Computed values

Task: estimate the r²SCAN+rVV10 result for the etch step (*O)HfF3 + HCl(g) → *OH + HfClF3(g) (HCl breaking the last Hf-O back bond; once the site has reacted with 2 HF; Hf in place of the reacting Si atom; the site also has a dative bond to *OH) on α-cristobalite SiO2(101) surface with 4.9 single silanols/nm² (simulation box with 1.63 nm² in-plane area) (remark: this method missed its lab check on barriers; a higher saddle may lie on the way; the products lie above the transition state; the reference surface relaxed to a lower form; the saddle covers only a later part of the step).
Answer: E_a (from the adsorbed state) 0.54 eV, TS energy relative to isolated reactants 0.15 eV and overall barrier height (greatest energy of any state above any preceding one, desorption steps included) 1.60 eV

Q: What does PBEsol give for wurtzite Al0.67Sc0.33N with Zn on 4.17% of the cation sites and Hf on 4.17% of the cation sites (stress-free, one quasi-random Al28Sc16Hf2Zn2N48 cell) (remark: not checked against measurements)?
A: The unit-cell parameter a is 3.299 Å and the unit-cell parameter c is 4.971 Å.

Q: What does transition-state theory on RPBE with r²SCAN+rVV10's prefactor give for a Cl adatom on Pt(111) (remark: the same calculation in r2SCAN+rVV10 missed its lab check on barriers)?
A: The hop frequency per pathway in the easiest direction at 25 °C is 1.8e+10 s⁻¹, the hop frequency per pathway in the easiest direction at 100 °C is 6.4e+10 s⁻¹ and the hop frequency per pathway in the easiest direction at 250 °C is 2.7e+11 s⁻¹.

Q: What does TASK give for H_i near the a-HfO2/1L-WSe2 interface (0.3 Å into the monolayer WSe2 from interface 1, bonded to 1 O at charge +1, bonded to 1 Hf at charge -1) (remark: one site in one model; its depth differs with its charge; the same calculation in HSE06 missed its lab check)?
A: The E(+1/-1) − E_v, 1L-WSe2 is 1.18 eV.

Task: estimate the rev-vdW-DF2 on r²SCAN+rVV10 geometries result for one Ar atom in amorphous carbon-doped silicon oxide (SiCOH) with a methyl/Si molar ratio of unity (represented by Si22C22O33H66) (at the bottleneck of one simulation cell, centered 1.81 Å from the nearest atom of the unperturbed glass, shortest guest–host contact Ar···H 2.67 Å) (remark: not checked against measurements; the glass is a bond-switching model; the top is approximate, as no saddle converged).
Answer: E_TS − E_gas for permeation (TS: highest point of the easiest path through the glass, gas: free-gas reference state) 0.34 eV and E_a for diffusion (highest transition state on the easiest route through the glass vs. the most stable site) 0.56 eV

Q: What does HSE06 give for interstitial Ru in In3AlAs4 (P-43m) (an ordered alloy) (remark: a lower state may be missing; this method missed its lab check on levels)?
A: The 0–0 transition energy for hole capture starting from charge state 0 is 0.67 eV.

Task: estimate the r²SCAN-D4//ωB97X-D3(BJ) result for the gas-phase dissociative ionization e⁻ + SiMe(NCO) → SiMe⁺ + NCO + 2 e⁻ (remark: not checked against measurements).
Answer: 0 K thermochemical threshold energy 11.86 eV

Task: estimate the harmonic transition-state theory on optB88-vdW//rev-vdW-DF2 result for the surface reaction SiHCl3* → SiHCl2* + Cl* on the Ni-terminated δ-Ni2Si(100) surface (axes b < a < c) (remark: the same calculation in rev-vdW-DF2 missed its lab check on barriers; it probably has a faster way to split).
Answer: decadic logarithm of the forward rate coefficient in s⁻¹ at 200 °C 9.4, decadic logarithm of the forward rate coefficient in s⁻¹ at 300 °C 9.9, decadic logarithm of the forward rate coefficient in s⁻¹ at 400 °C 10.3, log10(k_rev/s⁻¹) at 300 °C, per site at unit coverages 5.6 and log10 of the reactive sticking probability at 300 °C 0.0